Computed values

clean monoclinic HfO₂(1̄11) slab, Si atom (in C3H9Si; bonded to 3 C, and to O of the surface) of the adsorbed product of the step SiMe3Cl → SiMe3* + Cl*, 0.76 nm⁻² coverage by r²SCAN ΔSCF on r²SCAN+rVV10 geometries (remark: its lab check passed, but had no case like this; the product may have lower forms) => Si 2p3/2 binding energy (referenced to the vacuum level of the adsorbate-free surface, calibrated to one measured line) 105.79 eV
HfCp2Cl2 adsorbed on bare W(110), coverage 0.88 per nm², intact by r²SCAN+rVV10 in VASP (remark: this method missed its lab check; at best metastable, as a reacted form is lower in r2SCAN+rVV10) => ΔE_ads (negative means binding) -2.28 eV
Ti impurity in the (111) Σ7 twist grain boundary of FCC Cu, solute coverage of one atom per 1.16 nm² by r²SCAN (remark: only its sign was checked against measurements) => ΔW_sep per solute atom (Rice-Wang), solute at the most stable site of either fracture surface, negative for embrittlement 0.05 eV, change in ideal work of separation per area, solute in its most stable free-surface site on either side 0.01 J/m^2
m-HfO₂(001) on a-SiO₂, Hf atom (bonded to 7 O at 2.04 to 2.21 Å; 3.4 Å from the defect's centre; 4.1 Å into the monoclinic HfO2 from the interface) at interstitial H (charge +1; 4.8 Å into the monoclinic HfO2 from the interface) in a stack by PBEsol ΔSCF on HSE06 geometries (remark: atoms' shifts narrowly missed their lab check; one small model of the interface; the frozen core made Hf's shifts 21% too large in test molecules) => Hf 4f CLS vs. the same atom with the defect absent 0.19 eV, initial-state Hf 4f binding energy shift relative to the same atom in the defect-free structure 0.20 eV, screening part of the defect-induced Hf 4f core-level shift (same atom, with vs. without the defect) -0.01 eV
gaseous AlH2Et, name: ethyldihydridoaluminium by ωB97X-D3(BJ) => net atomic charge of aluminum in the Hirshfeld scheme 0.52 e, Hirshfeld charge of each terminal hydrogen attached directly to the central aluminum -0.17 e, Hirshfeld charge of the ethyl ligand -0.18 e
gas-phase ion-pair formation e⁻ + SeCl(NEtMe) → Se(NEtMe)⁺ + Cl⁻ + e⁻ by ωB97M-V//ωB97X-D3(BJ) (remark: not checked against measurements) => 0 K thermochemical threshold energy 6.59 eV
gaseous W(iPr)F5⁺, doublet, in loosely held pieces, cation of: pentafluoro(isopropyl)tungsten by ωB97X-D3(BJ) (remark: DFT may falsely share the charge between the ion's pieces) => minimum internuclear distance r_min(W–C) 3.475 angstrom, minimum internuclear distance r_min(W–F) 1.801 angstrom
zincite (ZnO), C_Zn center, charge state +2, off-center C, free-carrier scattering neglected, defect concentration 1×10²⁰ cm⁻³ by PBEsol (partly with r²SCAN force constants) + T-matrix and Boltzmann transport (remark: the same calculation in r2SCAN missed its lab check on dopants that give free carriers; the longest shear waves are probably too slow; rough, as an atom is too loosely held to be harmonic) => avg. phonon-defect scattering rate (ΔM only, f = 0.5 THz) 0.0082 ns⁻¹, avg. phonon-defect scattering rate (ΔM only, f = 1 THz) 0.12 ns⁻¹
beta-Si₃N₄ (space group P6₃/m), Pt_Si center, defect charge -4, Pt in a relaxed off-site position, scattering by free carriers excluded, 1e20 defects per cm³, mean over crystal directions by HSE06 (partly with r²SCAN force constants) + T-matrix and Boltzmann transport (remark: the same calculation in r2SCAN missed its lab check on dopants that give free carriers; this method makes the pure crystal's conductivity far too high) => lattice thermal conductivity κL at 300 K in the mass-only approximation for defect scattering 66.6 W/mK
tetragonal (P42/nmc) Hf0.5Zr0.5O2 with Ga on 12.5% of the cation sites and compensating vacancies on 3.12% of the O sites, stress-free, one quasi-random Hf14Zr14Ga4O62 cell by GGA-PBEsol (remark: the same calculation in r2SCAN+rVV10 missed its lab check; the tetragonal cell is distorted, and is tetragonal only on average) => orientationally averaged static dielectric constant, clamped cell 30.4, lowest principal clamped static permittivity ε^S 24.9, ε2^S (static, ε1^S ≤ ε2^S ≤ ε3^S, principal values) 30.6, largest eigenvalue of the static dielectric tensor at fixed strain 35.5
H₂O(a) → OH(a) + H(a) on the Mo(110) surface with a preadsorbed fluorine density of 10.7 atoms/nm², supercell area of 1.12 nm² by RPBE//rev-vdW-DF2 (remark: not checked against measurements; the layer has a lower arrangement that the search missed) => ΔEr (each adsorbed species calculated separately) -0.87 eV
exchange reaction WOCl₄(g) + SiH₂I₂(g) → WOCl₃I(g) + SiH₂ClI(g) by ωB97M-V//ωB97X-D3(BJ) => Eckart tunneling correction factor for the highest transition state at 100 °C 1, Eckart tunneling correction factor for the highest transition state at 200 °C 1, Eckart tunneling correction factor for the highest transition state at 300 °C 1, Eckart tunneling correction factor for the highest transition state at 400 °C 1
CsCl-type IrAl(110) under a thin melt-quenched SiO2 layer deposited with about 4 extra O atoms per nm², layer areal density 41 atoms/nm², average of 2 samples, 101 Å² in-plane cell by r²SCAN (remark: a learned potential made the layer) => avg. Al-O bond length, deposit–substrate 1.89 angstrom, avg. Ir-O bond length, deposit–substrate 2.21 angstrom
Hf(OMe)4 adsorbed on Si0.5Ge0.5(100)-(2×1), with one H on each dimer atom, molecular adsorption, coverage 0.82 nm⁻² by HSE06-D3//r²SCAN+rVV10 (remark: not checked against measurements; one random arrangement of the alloy; counts from the monomer, though the vapour can be largely dimers; at best metastable, as a reacted form is lower in r2SCAN+rVV10) => ΔE_ads (negative means binding) -0.63 eV
Ti4 cluster on Ti(0001), adsorbed without reacting with the surface by RPBE (remark: the same calculation in r2SCAN+rVV10 missed its lab check; the slab's magnetism may be an artefact) => energy of the heaped or upright form less the flat-lying form 1.92 eV
OH-terminated amorphous TiO₂ (4.1 OH nm⁻²), bis(ethylcyclopentadienyl)ruthenium adsorbed on a full inhibitor layer of pyridine (bound by pyridine + H* → C5H6N*; 1.4 per nm²), surface cell area 1.46 nm² by rev-vdW-DF2//r²SCAN+rVV10 (remark: not checked against measurements; one patch of a glass that a learned potential made; the reference layer relaxed to a lower form) => molecular E_ads, negative for exothermic adsorption -0.82 eV
amorphous organosilicate dielectric (SiCOH) averaging 0.67 methyl groups per silicon atom (simulated as Si₂₇C₁₈O₄₅H₅₄), one Ar atom, in the limiting constriction of one cell, whose centre lies 1.54 Å from the nearest atom of the undistorted network, shortest contact 2.60 Å for Ar···H by r²SCAN+rVV10 (remark: the glass is a bond-switching model) => length of the activated jump 7.0 angstrom, largest shift in position of a glass atom from before to after the hop 0.9 angstrom, single-jump Ea from the less stable side (coarser settings) 0.41 eV, barrier height of that single hop above the lower of its two minima, at coarser numerical settings 0.54 eV
the aqueous cleavage of the In-O bond of In(OH)2(H2O)-OSi(OH)3 (a cluster model of a silicate of In) by acid hydrolysis with H3O⁺, 3 further explicit waters, etchant at 1 mol/L, hydrolysis by PBE0-D3(BJ)/SMD//B3LYP-D4 (remark: this method missed its lab check; includes the metal's uptake of water; the metal may hold too few waters; forms with a further bridge, which can be much lower, were left out) => ΔG(separated reactants → reactant complex) at 25 °C -47.2 kJ mol⁻¹, free energy barrier to In–O bond breaking measured from the isolated reactants at 25 °C -10.5 kJ mol⁻¹, ΔGPC relative to isolated reactants (T = 25 °C) -23.9 kJ mol⁻¹
the Cu adatom on Al-terminated θ-CuAl2(211), ideal cut, lowest-energy termination by RPBE + transition-state theory with r²SCAN vibrations (remark: the same calculation in r2SCAN missed its lab check on pure metals' adatoms; a lower path may exist; this ideal face wouldn't be stable in equilibrium) => lg D_defect (D in cm²/s, 300 °C, along [1̄11]) -9.3
amorphous Ta₂O₅ surface with a coverage of 4.7 OH/nm², etch step *Ta + *OH + HF(g) → *Ta-F + H2O(g) (HF turning OH into H2O), at a site with one Ta that starts bonded to O at 1.88, O at 1.93, O at 1.98, O at 2.01, O at 2.02 and O at 2.14 Å, 1.27 nm² cell by rev-vdW-DF2//r²SCAN+rVV10 (remark: not checked against measurements; one patch of a glass that a learned potential made; the surface is metastable, as it has a lower form) => E_ads of the reactant (negative if bound) -0.87 eV, relative energy of the separated products (separated reactants = 0) 0.39 eV, net energy change from separated reactants to separated products at the best site located -0.53 eV, final-state energy relative to the separated reactants (products still adsorbed) -0.77 eV
aqueous cleavage of the Si-F bond of Si(OH)3-F by water (helped by F⁻), associative pathway, 3 additional explicit waters, etchant concentration 1 mol/L by ωB97M-V/SMD//B3LYP-D4 (remark: this method missed its lab check) => gas-phase electronic component of the free-energy barrier at 25 °C -60.7 kJ mol⁻¹, continuum solvation correction ΔΔG_solv to the free-energy barrier at 25 °C 49.5 kJ mol⁻¹, zero-point energy contribution to the Gibbs free energy of activation at 25 °C 7.1 kJ mol⁻¹, thermal contribution to the activation enthalpy (excluding zero-point energy) at 25 °C -5.8 kJ mol⁻¹, entropic component of the activation free energy (−TΔS, 25 °C) 64.8 kJ mol⁻¹
rutile TiO2 with 2 Y for Ti and 1 O vacancy in 8 formula units, lowest arrangement found, (110) film at +2% biaxial strain, space group Imm2, the ideal rutile cell's axes a ≤ b, single domain at 0 K and fixed strain by LDA (remark: the same calculation in r2SCAN+rVV10 missed its lab check; for one orientation of the dopants; undoped rutile TiO2 comes out much too soft) => out-of-plane dielectric constant between fields of ±1 MV/cm 14.5, electric-field-induced polarisation at 1 MV/cm along the stiffer of the two film-normal directions 1.19 μC/cm2, energy-storage density W at 1 MV/cm normal to the film in the stiffer sense 0.59 J/cm³
Si(111), with one H on each top Si atom, etch step (*Si)2SiF2 + HF(g) → (*Si)SiF3 + *SiH (HF breaking the Si-Si back bond; once the site has reacted with 1 HF), 1.15 nm² cell by r²SCAN+rVV10 (remark: this method missed its lab check on barriers) => E(TS) − E(adsorbed state) 1.18 eV, ΔETS (relative to the separated reactants) 0.90 eV, reverse activation barrier, Ea,rev 2.14 eV
rutile cell of 8 TiO₂ formula units in which 1 Nd and 1 Ta occupy Ti sites, lowest-energy config. found, stress = 0, SG P1, ideal rutile axes, a ≤ b by GGA-PBEsol (remark: not checked against measurements; functionals give different forms of the rutile cell; the cell is polar, so this may be a frozen ferroelectric's response; undoped rutile TiO2 comes out much too soft; includes local shifts around the defects) => P_ionic from formal oxidation states 20.4 μC/cm2
Ru(0001), with a quarter layer of O in hcp hollows (2×2), surface Ru atom (bonded to 9 Ru, and to Cl of the adsorbate; 1.2 Å below the adsorbate-free surface's top heavy atom; one of 2 alike) beside reacted SiMe3Cl (split into C3H9Si (on O) and Cl (on Ru)), coverage 0.99 per nm² by r²SCAN on r²SCAN+rVV10 geometries (remark: other products may be lower) => ground-state QTAIM charge of Ru 0.10 e, q_Bader(Ru) with the core hole (hole charge included) -0.19 e, max–min spread in initial-state Ru 3d5/2 chemical shifts among like atoms 0.12 eV
amorphous Ga-Zn oxide (Ga:Zn = 1:2), O atom (of those within 4 Å) whose 1s level changes most at an O vacancy holding one H (charge +1) by r²SCAN ΔSCF (remark: not checked against measurements; a learned potential made the glass; some sites include a lasting rearrangement of the glass) => 1σ of the O 1s CLS (N = 5 sites) 0.29 eV
one fluorine atom introduced into the amorphous WSi₂ structure, in one cell, at the most stable site, with nearby atoms Si 1.68, Si 2.22, W 2.81 Å away, without zero-point energy by PBEsol on rescaled r²SCAN geometries (remark: not checked against measurements; a cell of the glass isn't fully settled; a learned potential made the glass) => absorption energy per atom at the most stable site relative to F₂ gas -2.00 eV
aqueous cleavage of the Si-Si bond of Si(OSiH3)3-SiH3 (a cluster model of silicon under its native oxide) by water, associative mechanism, in pure water, 3 extra water molecules treated explicitly by PBE0-D3(BJ)/SMD//B3LYP-D4 (remark: this method missed its lab check) => ΔG(separated reactants → reactant complex) at 25 °C 29.0 kJ mol⁻¹, Gibbs free energy of the first transition state (Si-O bond formation and 2 H transfers) relative to the separated reactants at 25 °C 90.6 kJ mol⁻¹, free energy of intermediate 1 (adduct) at 25 °C with respect to the separated reactants 79.8 kJ mol⁻¹, G_rel of the 2nd TS (H transfer, 25 °C, reference: reactants at infinite separation) 82.4 kJ mol⁻¹, free energy of intermediate 2 (an adduct) with respect to the isolated reactants at 25 °C 78.7 kJ mol⁻¹, Gibbs energy of the third transition state relative to the separated reactants (Si-Si breaks and H transfer, 25 °C) 116.7 kJ/mol
the reaction COH* → CO* + H* on Co/Si-terminated CoSi(100) by optB88-vdW//rev-vdW-DF2 (remark: not checked against measurements) => ΔEr (each adsorbed species calculated separately) -1.73 eV
ordinary In–O bond in the vicinity of the interface of amorphous Al₂O₃ on amorphous InGaZnO₄, 2.0 Å into the amorphous InGaZnO4 from interface 1, total charge 0, reaction: among the atoms of In-O + HF, a step that breaks In-O, In-O, In-O, In-O, Zn-O, O-Al and O-H and forms In-O, In-O, In-F, In-O, O-Al, O-Al and O-H by HISS (remark: one path at one site in one model; may include a change elsewhere in the stack; not checked against measurements) => initial-state energy, EIS, with the lone neutral site and HF in the gas phase as the energy zero -0.81 eV, final-state energy on the reaction path, measured from the unreacted neutral site and isolated HF -1.55 eV
filled skutterudite Ru₄LaSb₁₂, crystal structure from r2SCAN by HSE06 => G/A (ballistic) across (001) 0.178 ×10¹⁵ S/m², G/A (ballistic) across (110) 0.185 ×10¹⁵ S/m², G/A (ballistic) across (111) 0.189 ×10¹⁵ S/m²
clean Ge(111)-2×2 with adatoms, reaction Si2H6(g) → SiH3* + SiH3* (dissociative adsorption; SiH3 goes to the Ge adatom and SiH3 to the Ge rest atom) at an adatom and the nearest rest atom (bare Ge and bare Ge), 1.66 nm² cell by transition-state theory on r²SCAN+rVV10 (remark: this method missed its lab check on barriers) => base-10 logarithm of the per-site rate (s⁻¹, per free site) of barrier crossing from the gas at 1 Torr and 300 °C -2.1, base-10 logarithm of the per-site rate (s⁻¹, per free site) of barrier crossing from the gas at 1 Torr and 400 °C -1.4, base-10 logarithm of the per-site rate (s⁻¹, per free site) of barrier crossing from the gas at 1 Torr and 500 °C -0.9, log10 of the rate coefficient in s⁻¹ for crossing the barrier out of the adsorbed state at 300 °C 4.6, log10 of the rate coefficient in s⁻¹ for crossing the barrier out of the adsorbed state at 400 °C 5.5, log10 of the rate coefficient in s⁻¹ for crossing the barrier out of the adsorbed state at 500 °C 6.3